Calculated properties

4H-SiC (space group P6_3mc, no. 186), Mo replacing C (Mo(C)), 4H phase, hexagonal carbon site, charge state 0, Mo displaced on relaxation as in a vacancy-interstitial pair, averaged over crystal directions / HSE06 (partly with r2SCAN force constants) + T-matrix and Boltzmann transport (remark: the same calculation in r2SCAN missed its lab check; from a small supercell, whose images affect the defect strongly) / 300 K lattice thermal conductivity at a defect density of 1E17 cm-3: 467 W/mK / κph (T = 300 K, n_def = 1 × 10¹⁸ cm⁻³): 436 W/mK / lattice thermal conductivity at 300 K for a defect concentration of 1 × 10¹⁹ cm⁻³: 310 W/mK / κ_latt(300 K) at a defect concentration of 1×10²⁰ cm⁻³: 145 W/mK